Relaxed structures from a DFT study of the reaction O-H* + O-Zr(C5H5)(NMe2)2* → (O)2Zr(C5H5)(NMe2)* + HNMe2 (later ligand exchange; following O-H* + ZrCp(NMe2)3 → O-Zr(C5H5)(NMe2)2* + HNMe2; the grafted Zr is bonded to one O of the surface) on Si(100)-(2×1), with one OH and one H on each dimer, and every OH on the same side of the row

They can include metastable forms, forms that only their symmetry keeps from distorting, and reference structures, such as a clean host or a free molecule. Many lattices were held, and may come from another functional. Learned potentials proposed many of the starting structures, and made any amorphous part.

A slab (7 C, 33 H, 1 N, 4 O, 56 Si and 1 Zr atoms), relaxed in r2SCAN+rVV10 with the first 32 atoms held:
102
Lattice="10.8715 0 0 0 10.8715 0 0 0 27.5" pbc="T T F"
H 0.806 0.806 6.006
H 6.239 0.804 6
H 1.912 1.912 6.006
H 7.35 1.914 6
H 3.524 3.524 6.006
H 8.957 3.522 6
H 4.63 4.63 6.006
H 10.068 4.632 6
H 0.804 6.239 6
H 6.242 6.242 6.006
H 7.348 7.348 6.006
H 1.914 7.35 6
H 3.522 8.957 6
H 8.959 8.959 6.006
H 4.632 10.068 6
H 10.066 10.066 6.006
Si 0 0 6.928
Si 5.436 0 6.928
Si 2.718 2.718 6.928
Si 8.154 2.718 6.928
Si 0 5.436 6.928
Si 5.436 5.436 6.928
Si 2.718 8.154 6.928
Si 8.154 8.154 6.928
Si 4.077 1.359 8.287
Si 9.513 1.359 8.287
Si 1.359 4.077 8.287
Si 6.795 4.077 8.287
Si 4.077 6.795 8.287
Si 9.513 6.795 8.287
Si 1.359 9.513 8.287
Si 6.795 9.513 8.287
Si 8.133 0.023 9.643
Si 5.464 2.702 9.641
Si 10.847 2.742 9.641
Si 8.167 5.412 9.644
Si 2.695 5.46 9.642
Si 0.026 8.138 9.644
Si 5.414 8.174 9.643
Si 2.737 10.841 9.64
Si 1.351 1.35 10.909
Si 4.087 4.087 10.916
Si 6.782 6.786 10.928
Si 9.519 9.522 10.924
Si 6.803 1.365 11.076
Si 9.506 4.075 11.076
Si 1.363 6.799 11.077
Si 4.072 9.503 11.077
Si 2.749 2.685 12.195
Si 8.181 8.126 12.219
Si 10.864 0.016 12.261
Si 5.415 5.447 12.274
Si 8.159 2.717 12.491
Si 0.004 5.43 12.457
Si 2.725 8.142 12.493
Si 5.441 10.867 12.452
Si 1.452 3.978 13.633
Si 4.021 1.416 13.71
Si 6.72 4.146 13.726
Si 9.455 6.848 13.733
Si 6.872 9.421 13.659
Si 1.296 9.587 13.715
Si 9.581 1.306 13.783
Si 4.127 6.725 13.804
Si 2.229 0.499 14.925
Si 4.932 3.209 14.931
Si 7.639 5.942 14.934
Si 10.373 8.666 14.92
Si 8.624 10.337 14.921
Si 0.549 2.242 14.956
Si 3.179 4.881 14.964
Si 5.954 7.683 14.957
H 2.606 0.124 16.321
H 5.305 2.822 16.326
H 7.989 5.566 16.338
H 10.742 8.339 16.333
O 0.315 2.789 16.496
O 2.591 5.083 16.49
O 5.58 8.199 16.492
O 8.009 10.609 16.457
H 6.146 8.911 16.816
H 8.583 0.212 17.066
H 10.053 6.323 17.235
Zr 1.387 4.011 17.656
C 10.488 5.826 18.091
H 9.135 4.084 18.384
N 2.695 2.716 18.541
H 1.408 7.076 18.532
H 1.339 1.113 18.639
H 4.245 4.132 18.655
C 10.003 4.646 18.701
H 3.038 0.65 18.794
H 4.772 2.449 18.792
C 0.786 6.226 18.78
C 2.301 1.423 19.06
C 3.972 3.154 19.065
C 0 4.313 19.766
C 1.026 5.292 19.816
H 2.21 1.43 20.159
H 3.959 3.233 20.165
H 10.783 3.456 20.421
H 1.854 5.309 20.512

A slab (7 C, 33 H, 1 N, 4 O, 56 Si and 1 Zr atoms), relaxed in r2SCAN+rVV10 with the first 32 atoms held:
102
Lattice="10.8715 0 0 0 10.8715 0 0 0 27.5" pbc="T T F"
H 0.806 0.806 6.006
H 6.239 0.804 6
H 1.912 1.912 6.006
H 7.35 1.914 6
H 3.524 3.524 6.006
H 8.957 3.522 6
H 4.63 4.63 6.006
H 10.068 4.632 6
H 0.804 6.239 6
H 6.242 6.242 6.006
H 7.348 7.348 6.006
H 1.914 7.35 6
H 3.522 8.957 6
H 8.959 8.959 6.006
H 4.632 10.068 6
H 10.066 10.066 6.006
Si 0 0 6.928
Si 5.436 0 6.928
Si 2.718 2.718 6.928
Si 8.154 2.718 6.928
Si 0 5.436 6.928
Si 5.436 5.436 6.928
Si 2.718 8.154 6.928
Si 8.154 8.154 6.928
Si 4.077 1.359 8.287
Si 9.513 1.359 8.287
Si 1.359 4.077 8.287
Si 6.795 4.077 8.287
Si 4.077 6.795 8.287
Si 9.513 6.795 8.287
Si 1.359 9.513 8.287
Si 6.795 9.513 8.287
Si 8.132 0.023 9.641
Si 5.465 2.702 9.643
Si 10.849 2.742 9.64
Si 8.167 5.412 9.647
Si 2.694 5.459 9.64
Si 0.025 8.14 9.647
Si 5.415 8.175 9.641
Si 2.736 10.84 9.642
Si 1.352 1.351 10.91
Si 4.083 4.086 10.916
Si 6.779 6.787 10.929
Si 9.518 9.526 10.927
Si 6.807 1.365 11.076
Si 9.511 4.075 11.076
Si 1.362 6.796 11.078
Si 4.073 9.499 11.078
Si 2.749 2.683 12.201
Si 8.179 8.127 12.221
Si 10.859 0.027 12.264
Si 5.404 5.451 12.273
Si 5.444 10.864 12.448
Si 8.17 2.714 12.489
Si 0.009 5.426 12.464
Si 2.727 8.133 12.494
Si 1.457 3.974 13.645
Si 4.028 1.409 13.708
Si 6.725 4.149 13.702
Si 9.455 6.847 13.735
Si 6.871 9.423 13.662
Si 1.292 9.584 13.697
Si 9.592 1.318 13.805
Si 4.115 6.713 13.824
Si 2.231 0.481 14.914
Si 4.955 3.204 14.915
Si 7.627 5.942 14.922
Si 10.371 8.676 14.91
Si 8.622 10.345 14.922
Si 0.572 2.248 14.991
Si 3.182 4.854 14.996
Si 5.946 7.685 14.955
H 2.61 0.07 16.3
H 5.364 2.817 16.299
H 7.952 5.55 16.325
H 10.749 8.372 16.323
O 0.404 2.795 16.533
O 2.605 4.984 16.528
O 5.577 8.198 16.492
O 8.015 10.607 16.463
H 10.066 6.26 16.843
H 6.159 8.893 16.823
H 8.609 0.171 17.083
H 3.097 2.322 17.328
Zr 1.278 4.13 17.761
C 10.408 5.909 17.806
H 9.023 4.216 18.227
H 1.269 7.245 18.231
C 3.226 2.206 18.415
C 9.853 4.834 18.543
C 0.624 6.436 18.546
H 3.042 1.145 18.635
H 4.283 2.43 18.626
N 2.329 3.079 19.153
C 10.609 4.682 19.725
C 0.754 5.674 19.727
H 10.45 3.931 20.488
H 1.509 5.813 20.488
C 2.501 2.924 20.576
H 2.312 1.885 20.889
H 3.529 3.17 20.883
H 1.82 3.572 21.128

A slab (7 C, 33 H, 1 N, 4 O, 56 Si and 1 Zr atoms), relaxed in r2SCAN+rVV10 with the first 32 atoms held:
102
Lattice="10.8715 0 0 0 10.8715 0 0 0 27.5" pbc="T T F"
H 0.806 0.806 6.006
H 6.239 0.804 6
H 1.912 1.912 6.006
H 7.35 1.914 6
H 3.524 3.524 6.006
H 8.957 3.522 6
H 4.63 4.63 6.006
H 10.068 4.632 6
H 0.804 6.239 6
H 6.242 6.242 6.006
H 7.348 7.348 6.006
H 1.914 7.35 6
H 3.522 8.957 6
H 8.959 8.959 6.006
H 4.632 10.068 6
H 10.066 10.066 6.006
Si 0 0 6.928
Si 5.436 0 6.928
Si 2.718 2.718 6.928
Si 8.154 2.718 6.928
Si 0 5.436 6.928
Si 5.436 5.436 6.928
Si 2.718 8.154 6.928
Si 8.154 8.154 6.928
Si 4.077 1.359 8.287
Si 9.513 1.359 8.287
Si 1.359 4.077 8.287
Si 6.795 4.077 8.287
Si 4.077 6.795 8.287
Si 9.513 6.795 8.287
Si 1.359 9.513 8.287
Si 6.795 9.513 8.287
Si 8.131 0.024 9.639
Si 5.448 2.694 9.646
Si 10.849 2.741 9.641
Si 8.18 5.421 9.646
Si 2.695 5.457 9.641
Si 0.018 8.122 9.641
Si 5.414 8.177 9.64
Si 2.747 10.856 9.642
Si 1.368 1.37 10.917
Si 4.059 4.071 10.927
Si 6.8 6.808 10.923
Si 9.505 9.505 10.911
Si 6.794 1.359 11.073
Si 9.518 4.079 11.077
Si 1.354 6.782 11.078
Si 4.087 9.518 11.074
Si 5.462 5.409 12.214
Si 0.033 10.837 12.199
Si 2.687 2.737 12.275
Si 8.14 8.179 12.261
Si 2.726 8.146 12.448
Si 8.164 2.709 12.461
Si 0.009 5.416 12.495
Si 5.451 10.87 12.483
Si 9.613 1.257 13.641
Si 4.013 1.435 13.7
Si 6.738 4.131 13.725
Si 4.155 6.703 13.657
Si 9.441 6.864 13.696
Si 1.311 9.563 13.71
Si 1.401 3.999 13.829
Si 6.87 9.472 13.798
Si 2.242 0.491 14.908
Si 4.923 3.224 14.922
Si 7.647 5.955 14.907
Si 5.903 7.628 14.918
Si 10.379 8.636 14.907
Si 0.466 2.136 14.993
Si 3.239 4.965 14.957
Si 8.719 10.403 14.981
H 2.664 0.117 16.293
H 5.268 2.831 16.321
H 8.016 5.636 16.318
H 10.752 8.211 16.291
O 8.536 0.088 16.519
O 10.755 2.259 16.526
O 2.882 5.482 16.496
O 5.293 7.896 16.457
H 3.45 6.197 16.81
H 8.158 2.979 16.864
H 5.84 8.425 17.046
H 1.091 9.822 17.483
Zr 9.698 1.124 17.798
H 6.776 3.2 17.937
C 7.874 3.243 17.896
H 8.188 4.286 18.047
C 0.581 10.278 18.32
H 9.704 8.932 18.619
H 1.84 1.194 18.753
N 8.488 2.353 18.868
C 10.265 9.804 18.929
C 0.985 0.581 19.003
C 0.042 0.838 20.021
C 9.927 10.689 19.975
C 8.101 2.698 20.213
H 7.008 2.659 20.334
H 8.418 3.721 20.47
H 9.06 10.61 20.616
H 0.058 1.679 20.701
H 8.547 2.015 20.937
